Calculated properties

NbSi2 in #180, Hf substituting for Si (Hf_{Si}) by optB86b-vdW on r2SCAN geometries (remark: not checked against measurements) -> defect formation energy of dissolved Hf, chemical potentials fixed by bulk Hf and bulk Si 1.59 eV
surface obtained from clean α-Al2O3(1-102) by exchanging 1.6 O/nm² for 2 Br apiece, reaction O(surface) + Br2(g) → 2 Br(surface) + 1/2 O2(g), surface area of 1.22 nm² per cell by RPBE//r2SCAN+rVV10 (remark: not checked against measurements; a rebuilt layer, which a real surface needn't reach) -> average reaction energy from zero to this coverage 0.40 eV
wurtzite AlN in #186, complex formed by Ca substituting for Al and Hf substituting for Al (Ca_{Al}–Hf_{Al}), charge -1, spin 1/2, about C1 symmetry, nucleus: Al with 4 N at 1.87 to 1.90 Å, 5.33 Å from the atom with the most spin by r2SCAN on HSE06 geometries (remark: the isotropic part lacks core polarization) -> isotropic ²⁷Al HFCC 32.4 MHz, axial part b of the aluminum-27 hyperfine interaction (A∥ = A_iso + 2b) 1.28 MHz
single interstitial K atom in a-W4N, largest-void insertion with ionic relaxation, mean of the per-site values by RPBE on r2SCAN geometries (remark: the same calculation in r2SCAN missed its lab check; a learned potential made the glass; single hops understate the barrier to diffusion) -> minimum migration energy for one hop 3.18 eV, solution energy at the saddle point of the lowest-barrier hop, relative to bulk K 7.65 eV
a single Mg adatom at an A step (with a square microfacet) of Au(111) by transition-state theory on r2SCAN+rVV10 (remark: this method missed its lab check on barriers; the adatom is metastable, as it's lower once it enters or rearranges the surface; only a scale, as the barrier is under 3 kT) -> intralayer hop rate per path on the terrace, 25 °C 1.4e+11 s⁻¹, intralayer hop rate per path on the terrace, 100 °C 2.4e+11 s⁻¹, intralayer hop rate per path on the terrace, 250 °C 4.5e+11 s⁻¹, intralayer hop rate per path on the terrace, 400 °C 6.3e+11 s⁻¹
Ga2In≡As• dangling-bond center near the Al2O3/In0.5Ga0.5As(110) interface, 1.0 Å into the In0.5Ga0.5As from interface 1, the upper (110) face of In0.5Ga0.5As against Al2O3, total charge 0, reaction: As• + NH3 → As-NH2 + H by r2SCAN + harmonic transition-state theory (remark: one path at one site in one model; the released atom ends up bonded, not free; an end point may not be fully relaxed; more than one step, with one saddle converged; only H's modes are counted; no tunnelling; not checked against measurements) -> H/D KIE for the reverse step at 125 °C 2.7, H/D KIE for the reverse step at 400 °C 1.8
hydroxylated monoclinic HfO2 (-111) with terminal OH, bridging OH and H2O densities of 2.3, 2.3 and 2.3 nm⁻² respectively, reaction O-H* + ZrCp(NMe2)3 → O-Zr(C5H5)(NMe2)2* + HNMe2 (first ligand exchange), A = 1.31 nm² per surface cell by RPBE//r2SCAN+rVV10 (remark: not checked against measurements) -> reactant adsorption energy (negative if bound) 0.57 eV, reaction energy after desorption of the gaseous product, relative to the separated reactants -0.25 eV, pre-desorption reaction energy, from separated reactants to adsorbed products 0.98 eV
amorphous Ga-Zn mixed oxide with a molar Ga-to-Zn ratio of 5:1, O atom (bonded to 3 Ga; 2.64 Å from the defect) at an O vacancy (charge +2; the missing O was bonded to 3 Ga; nearest metals Ga at 2.1 Å, Ga at 2.6 Å, Ga at 2.7 Å, Ga at 2.9 Å and Ga at 3.8 Å) by LAK on r2SCAN geometries (remark: such values missed their lab check; a learned potential made the glass; includes a lasting rearrangement of the glass) -> electric quadrupole coupling constant C_Q of the O-17 nucleus 4.71 MHz